DFT results

At the PBEsol level, CaAl₂S₄ (calcium thioaluminate) [I422] shows an energy of formation of -1.42 eV per atom. At the WC level, V2W3CN4 [P3m1] (remark: doubtful: it includes the strain energy of another functional's geometry) shows an energy of formation of -0.75 eV per atom. According to PBEsol, Cs₂InSb [Amm2] has an energy of formation of -0.34 eV per atom. According to SevenNet-0 (machine-learned potential), ordered Ga₀.₅Al₀.₅P₀.₂₅As₀.₇₅ [R3m] has an energy of formation of -0.44 eV per atom. At the r2SCAN+rVV10 level, Mg₆HgS₆Se [R3m] shows an energy of formation of -1.46 eV per atom. According to PBEsol, NiPtCu₈ [P2/m] has an energy of formation of -0.04 eV per atom. At the PBEsol level, BeZn2O3 [Cmc21] shows an energy of formation of -1.90 eV per atom. At the LDA level, RuCu₃Al₄ [P4/mmm] (remark: doubtful: it includes the strain energy of another functional's geometry) shows an energy of formation of -0.36 eV per atom.